When Ti<sub>2</sub>MoWFe<sub>8</sub> intermetallic [P3m1] is calculated with r²SCAN, the D(E) averaged from about 0.4 eV below to about 0.4 eV above E<sub>F</sub> is 1.061 states/eV per atom, the DOS spin polarization near E<sub>F</sub> is 16.19 % and the largest atomic spin magnetic moment is 2.296 μB.
When IrRu<sub>3</sub> intermetallic [Imm2] is calculated with PET-OMAD-S (machine-learned potential), the alloy formation energy referenced to the P63/mmc phases of ruthenium and iridium is -48.50 meV atom⁻¹.